NiZnGa (P42/mmc) by DFT-PBEsol → formation energy -0.29 eV per atom
W$_4$Cr$_9$ (R-3m) by optB88-vdW (remark: doubtful: it includes the strain energy of another functional's geometry) → formation energy 0.08 eV per atom